Simulation summary

Within r²SCAN+rVV10, a surface Ru atom (bonded to 9 Ru, and to Cl of the adsorbate; level with the adsorbate-free surface's top heavy atom; one of 4 alike) beside reacted SiCl4 (split into Cl3Si (on Ru) and Cl (on Ru)) on clean Ru(0001) (adsorbate coverage of 0.99 per nm²) (remark: other products may be lower) is found to have a Ru-Ru bond length (min) of 2.58 angstrom, a max. Ru-Ru bond distance of 2.74 angstrom and a substrate–adsorbate bond distance d(Ru–Cl) of 2.45 angstrom.